Computed values

Meep, on r²SCAN+U with the gap of HSE06 run on Cu₃Co₂AlO₆ in P3̄m1, #164 finished: extinction ratio of the wire grid at 248 nm = 65.2 dB, wire-grid polarizer transmittance at 248 nm = 41 %